transition-state theory on r2SCAN+rVV10 (no better than guessing on published processes) run on bare Ru(0001) vs. methylated amorphous SiO2 standing in for SiOCH, σ(Si-CH3) = 2.8 nm⁻², σ(OH) = 1.4 nm⁻², initial uptake of RuO4 after the inhibitor butanal (100 Pa; a layer with a one-molecule gap in each cell wherever it stays), precursor partial pressure 10 Pa (remark: this method missed its lab check on sticking probabilities; first steps on ideal surfaces, not a film's selectivity; one patch of a glass that a learned potential made; the slab may have a lower form; this approach missed its lab check on selectivity; uptake on Ru(0001) may be too high; uptake on SiOCH may be too low) finished: lg of the substrate-to-substrate uptake rate ratio, Ru(0001) divided by SiOCH, T = 150 °C = 13.2, lg of the substrate-to-substrate uptake rate ratio, Ru(0001) divided by SiOCH, T = 250 °C = 11.5, lg of the substrate-to-substrate uptake rate ratio, Ru(0001) divided by SiOCH, T = 350 °C = 10.2